clean TiN (100) facet, H2 adsorbed on a full inhibitor layer of butanoic acid (bound by nPrCOOH → C4H7O2* + ½ H2; 5.6 per nm²), 1.78 nm² supercell, gas pressure 10 Pa | transition-state theory on optB88-vdW//r2SCAN+rVV10 (remark: r2SCAN+rVV10 missed its lab check on layers' densities and losses) | common logarithm of the fraction of sites occupied by the intact molecule at equilibrium at 250 °C, disregarding reactions -6.8
clean distorted cubic-phase TaN(100), (cyclopentadienyl)tris(dimethylamido)hafnium adsorbed, lateral cell area: 1.54 nm² | rev-vdW-DF2//r2SCAN+rVV10 (remark: not checked against measurements; a structure isn't fully relaxed; includes a rearrangement of the surface; its electronic state is in doubt; the ideal slab's distortion is peculiar to this cell) | molecular adsorption energy (negative if bound) -2.84 eV